[r2SCAN] Pb8Cr7SiO32 [P1]: formation energy per atom = -1.75 eV per atom
[LDA] rock salt GaN [Fm-3m]: Eb (hydrogenic donor) = 1.4 meV, hydrogenic donor radius = 98.7 Å, static permittivity εs in the screened Coulomb potential of a point charge = 52.3
[an optimally tuned hybrid with spin-orbit coupling] LiSr3AlSb2Se2 [P21/c]: calculated bandgap = 1.60 eV
[r2SCAN] Hf2GeSi(001) surface [Pmma], slab: large: DFT-r2SCAN adsorption energy of atomic hydrogen = 0.25 eV
[r2SCAN] MnAl2Si [P4/nmm]: D_calc = 4.30 g/cm3, formation energy with respect to competing phases = 108 meV/atom, atomisation energy per atom = 3.91 eV per atom, density of states at the Fermi level = 0.36 per eV per atom
[r2SCAN+rVV10] Zn2InSbTe2(100) surface [Imm2]: surface energy σ = 0.50 J m-2
[r2SCAN+U] ZnNi9O10 [P-1]: D_calc = 6.80 g/cm3, formation energy with respect to competing phases = 13 meV/atom
[optB86b-vdW] LiAlNb2Se4Cl3 [R3]: formation energy per atom = -1.28 eV per atom